Formula & Functional & Shortest distance across [Å] \\
\hline
rhombohedral YOF(0001)/cubic BP(111)B interface & r2SCAN+rVV10 & 3.02 \\